α-quartz SiO2, N_O–Hf_Si pair, charge +2, spin 1/2, about C1 symmetry, nucleus: O with 1 N at 1.32 Å and 1 Si at 1.74 Å, 1.32 Å from the atom with the most spin by DD-PBE0 on HSE06 geometries → ¹⁷O isotropic hyperfine coupling constant -43.8 MHz, ¹⁷O anisotropic HFCC A_aniso (A∥ = A_iso + 2A_aniso) -52.3 MHz, ¹⁷O quadrupole coupling constant -13.1 MHz, atomic spin population (Voronoi partitioning) 0.277 electrons
4H-SiC [P63mc, no. 186], Re_Si, 4H polytype, charge +2, spin 1/2, on the quasi-cubic site of Si, about C1 symmetry, nucleus: Si with 4 C at 1.87 to 1.94 Å, 3.18 Å from the atom with the most spin by hybrid DFT (HSE06) (remark: the isotropic part lacks core polarization) → ²⁹Si Fermi contact term -28.7 MHz, anisotropic ²⁹Si hyperfine constant b (A∥ = a + 2b) -2.95 MHz
beta-Si3N4, H_i–O_N pair, at the N site with 3 Si neighbors (average distance 1.73 Å), spin moment 1 μB in the -1 charge state and 0 μB in the -2 charge state, with the -2 charge state in a metastable structure by hybrid DFT (HSE06) (remark: one charge is never the lowest (negative U); the pair isn't bound at some charges; from an extrapolated curve; such barriers missed their lab check, and real ones can be far lower) → Marcus-theory energy barrier to electron capture, initial charge -1 0.27 eV, classical h⁺ capture barrier (CCD curve crossing, q_initial = -2) 1.98 eV, Marcus activation energy for hole capture by the defect in charge state -2 1.63 eV
cleavage of the WF4–NH2 bond in gas-phase WF4(NH2) by CCSD(T)//ωB97X-D3(BJ) (remark: not checked against measurements) → BDE at 0 K 3.54 eV
HfO2 [Pca21, no. 29], W_Hf, charge 0, spin 1, about C1 symmetry, nucleus: O with 1 W at 2.09 Å and 3 Hf at 2.13 to 2.25 Å, 2.09 Å from the atom with the most spin by PBEsol on HSE06 geometries (remark: the electron may be partly the host's own) → ¹⁷O isotropic hyperfine coupling constant 1.32 MHz, ¹⁷O anisotropic HFCC A_aniso (A∥ = A_iso + 2A_aniso) 2.46 MHz, ¹⁷O quadrupole coupling constant -2.62 MHz, atomic spin population (Voronoi partitioning) 0.065 electrons
bare a-InGaZnO4, C atom (in C5HF6O2; bonded to O and 2 C; one of 2 alike) of reacted hexafluoroacetylacetone (enol) (split into C5HF6O2 (on In and Zn) and H (on O)), 0.86 nm⁻² coverage by PBEsol ΔSCF on r2SCAN+rVV10 geometries (remark: not checked against measurements; one small patch, and a learned potential made the glass; other products may be lower; less sure, as electrons probably drifted into a level that the hole pulls down) → core-level C 1s binding-energy shift (relative to C bonded to O and 2 C in gaseous Hhfac, a mean over 2 such atoms) -1.13 eV
dissociation step SiH3CH3(a) → CH3(a) + SiH3(a) on the Si-terminated NiSi2(111) slab with extra Si preadsorbed at an areal density of 15.6 nm⁻², lateral cell area: 1.15 nm² by rev-vdW-DF2 → C-Si separation at the saddle point for the dissociating bond 2.30 Å, imaginary frequency of the transition state (magnitude, rigid slab) 513 cm-1, Q_ads^TS (Bader, net) -0.10 e, ΔE_ZPE‡ for the forward reaction -0.06 eV
Re at the coincidence-lattice interface between Cu(111) and Si-terminated 3C-SiC(111), Γ = 1/0.72 atoms/nm², 13:9 interface supercell, twisted by 13.9°, SiC lattice strained -1.4% and -1.4% by DFT (r2SCAN) (remark: not checked against measurements; an idealized interface, with no sites tried inside the SiC; the conductor would break within itself first) → solute segregation energy to the free Cu fracture surface relative to a substitutional site in bulk Cu (negative if bound) 0.00 eV
gas-phase dissociation P(iPr)3 → P(iPr)2 + iPr by PBE0-D3(BJ)//ωB97X-D3(BJ) (remark: not checked against measurements) → BDE at 0 K 2.61 eV
Ga vacancy near the interface between Al2SiO5 and GaN(0001), 0.8 Å into the GaN from interface 1, the Ga face, (0001), of GaN against Al2SiO5, at a site bonded to 3 N + 1 O, Fermi level at the VBM of GaN, against α-Ga by DFT (r2SCAN) (remark: one site in one model; a broken-symmetry spin state; not checked against measurements) → defect formation energy E_f for q = 0 7.34 eV
the reaction AlHI2* → AlI2* + H* on Al-terminated NiAl(100) by rev-vdW-DF2 (remark: this method puts whole depositions too far uphill; an adsorbate has partly split) → ΔrE for separately adsorbed species -0.11 eV
In-Ga-Zn oxide (amorphous, 1:2:1 metal atomic ratio), O atom (bonded to 1 In, 1 Ga and 1 Zn; 3.54 Å from the defect) at interstitial H (charge -1; as H on metal; nearest metals Ga at 1.6 Å, Zn at 2.2 Å, Zn at 2.6 Å, Ga at 3.1 Å and Ga at 3.2 Å) by HSE06 on r2SCAN geometries (remark: such values missed their lab check; a learned potential made the glass; usually not the lowest form at this charge; includes a lasting rearrangement of the glass) → C_Q (e²qQ/h) of ¹⁷O 6.19 MHz